Simulation summary

compound, case, method, remark, s-projected atomic spin population (PAW sphere) [electrons], p contribution to the atom's net spin in its projector augmented-wave (PAW) sphere [electrons], d-orbital spin population in the atom's PAW sphere [electrons]
a-InGaZnO4 (cooling rate 3 K/ps), "Ga atom (neighbours O at 1.87, 1.88, 1.89, 1.96 and 1.98 Å; nearest metal Zn at 2.82 Å; 4.97 Å from the defect) at an O vacancy (charge +1; the missing O was bonded to 2 Ga and 2 Zn; nearest metals Ga at 1.8 Å, Zn at 2.0 Å, Zn at 2.3 Å, Ga at 2.4 Å and Ga at 3.6 Å)", LAK on r2SCAN geometries, a learned potential made the glass; this form is never the stable one in HSE06, 0.003, 0.005, 0.002